DFT results

HSE06+D3 gives ZrSeS2 (space group Pm, #6) a formation energy from the elements of -1.39 eV/atom. r²SCAN predicts that LiLuO2 (space group Pnma, #62) has a formation energy from the elements of -3.17 eV/atom. r²SCAN predicts that Li2ZnIn2 (space group R-3m, #166) has a formation energy from the elements of -0.20 eV/atom. r2SCAN+rVV10 gives ScInO2 (space group R3m, #160) a formation energy from the elements of -2.60 eV/atom. r²SCAN gives Sn2SbTe (space group R-3m, #166) a formation energy from the elements of -0.09 eV/atom. r²SCAN gives ThAuSn (space group P6_3/mmc, #194) a formation energy from the elements of -0.68 eV/atom. GGA-PBEsol predicts that IrGaSi (space group F-43m) has a formation energy from the elements of -0.41 eV/atom. r2SCAN+rVV10 gives Li2AgBiSe3 (space group Cc) a formation energy from the elements of -0.74 eV/atom.